Simulation summary

compound, symmetry, system, functional, a-axis length [Å], c [Å], average distance from the dopant site to its 4 nearest neighbors [Å], relative change in volume per atom [%]
trigonal InGaAl4As6, P3m1, "substitutional antimony on the arsenic site (Sb_{As}) (site 1 of 6), site fraction 1/24", DFT (r2SCAN), 4.067, 20.11, 2.600, 1.091